PBEsol gives Pt4Si3Ge (No. 6) a DOS within ~0.4 eV of E_F of 0.248 states/eV per atom and a formation energy referenced to the Pnma phases of PtSi and PtGe of 4.109 meV atom⁻¹. r2SCAN predicts that a Hf substitutional on Ta (HfTa) (site 1 of 3) in zirconium tantalum carbide Zr2Ta5C7 (No. 2) (1 in 10) has a DOS within ~0.4 eV of E_F of 0.274 states/eV per atom. PBEsol predicts that neutral Au on the In site (AuIn) (4-fold site) in intermetallic RbAu4In6 (No. 187) (33-atom cell) (remark: doubtful) has a DOS within ~0.4 eV of E_F of 0.315 states/eV per atom. WC predicts that an Au substitutional on Ni (AuNi) in intermetallic NiAgCu2Al2 (No. 99) (1 in 4) has a DOS within ~0.4 eV of E_F of 0.292 states/eV per atom. LDA predicts that Pt10Tl2AsP (Pmmm) has a DOS within ~0.4 eV of E_F of 0.249 states/eV per atom. r2SCAN gives Pb substituting for Ti in TiS (P63/mmc) (1 in 18) a DOS within ~0.4 eV of E_F of 0.672 states/eV per atom. rVV10 predicts that Sb substituting for Nb in NbWS4 (P-6m2) (1 in 4) has a DOS within ~0.4 eV of E_F of 0.244 states/eV per atom. r2SCAN predicts that intermetallic Au3CuSn4 (No. 10) has a DOS within ~0.4 eV of E_F of 0.326 states/eV per atom. LDA gives the tantalum niobium tungsten selenide TaNbWSe6 (No. 8) (remark: doubtful: the average over energy may be far from the value at the Fermi level itself, and can even change the other way) a DOS within ~0.4 eV of E_F of 0.412 states/eV per atom. PBEsol gives neutral interstitial N (N_i) in MnP-type FeP (No. 62) (32-atom cell) a DOS within ~0.4 eV of E_F of 0.457 states/eV per atom, a spin polarization near the Fermi level of 1.18 %, a cell spin magnetic moment of 0.242 μB and a maximum site-projected spin moment of 0.463 μB. PBE gives Si2SnGe (No. 123) a DOS within ~0.4 eV of E_F of 0.582 states/eV per atom. PBE gives the niobium antimonide Nb3Sb (No. 131) (under -2.4% of biaxial strain in the (001) plane) a DOS within ~0.4 eV of E_F of 0.557 states/eV per atom. SCAN gives NbWCN (Pmm2) a DOS within ~0.4 eV of E_F of 0.112 states/eV per atom. rev-vdW-DF2 predicts that Bi substituting for Se (site 6 of 7) in Pt5S3Se7 (P3m1) (1 in 21) has a DOS within ~0.4 eV of E_F of 0.280 states/eV per atom. PBE predicts that P substituting for B (6-fold site) in FeB4 (Pnnm) (12.5% P) has a DOS within ~0.4 eV of E_F of 0.377 states/eV per atom, a spin polarization near the Fermi level of 3.27 %, a cell spin magnetic moment of 0.460 μB and a maximum site-projected spin moment of 0.663 μB. PBEsol predicts that a neutral C-on-N antisite in HfTi3CN (Amm2) (24-atom cell) has a DOS within ~0.4 eV of E_F of 0.584 states/eV per atom. LAK gives a neutral Si vacancy in Pd2Si (Pnma) (24-atom cell) a DOS within ~0.4 eV of E_F of 0.266 states/eV per atom. AM05 gives a neutral vacancy on the Ta sublattice (VTa) in TaSi3C4 (No. 156) (32-atom cell) (remark: doubtful) a DOS within ~0.4 eV of E_F of 0.171 states/eV per atom. PBEsol gives Zn substituting for Al in CoAl (P4/mmm) (under -2% of biaxial strain in the (001) plane, 1 in 16) a DOS within ~0.4 eV of E_F of 0.435 states/eV per atom. vdW-DF2 predicts that a neutral vacancy on the Si sublattice (VSi) in WGeSi (No. 107) (27-atom cell) has a DOS within ~0.4 eV of E_F of 0.368 states/eV per atom. SCAN gives Li (No. 166) (under +2% of biaxial strain in the (111) plane) a DOS within ~0.4 eV of E_F of 0.439 states/eV per atom. PBEsol predicts that a neutral Mn vacancy in Na2MnCoAs2 (P-4m2) (24-atom cell) (remark: doubtful) has a DOS within ~0.4 eV of E_F of 0.528 states/eV per atom, a spin polarization near the Fermi level of 5.54 %, a cell spin magnetic moment of 2.262 μB and a maximum site-projected spin moment of 2.446 μB. PBEsol gives a Te substitutional on S (TeS) in Ta4SeS (No. 99) (1 in 4) a DOS within ~0.4 eV of E_F of 0.551 states/eV per atom. r2SCAN gives Ta substituting for W (site 1 of 4) in TiW7 (Cmmm) (14.3% Ta) a DOS within ~0.4 eV of E_F of 0.640 states/eV per atom.